First-principles data

Formula, System, Functional, Remark, "Log10 of the net rate per site in s⁻¹, ignoring competing reactions (250 °C)", "Log10 of the net rate per site in s⁻¹, ignoring competing reactions (400 °C)", "Log10 of the net rate per site in s⁻¹, ignoring competing reactions (550 °C)"
(001)-oriented monoclinic HfO₂ with an aminated surface of 3.8 NH₂ bridges and 3.8 OH bridges per nm², "reaction O-H* + MoO2Cl2 → O-MoO2Cl* + HCl at a full inhibitor layer of aniline (bound by aniline + NH2* → C6H6N* + NH3; 3.8 per nm²), less one molecule per cell,, at a gas pressure of 10 Pa, in a 1.06 nm² simulation cell", transition-state theory on optB88-vdW//r2SCAN+rVV10, "not checked against measurements; from a constrained structure, not a true saddle; the slab has a lower form; the true top may be higher; with estimated vibrations", 0.2, 0.0, -0.1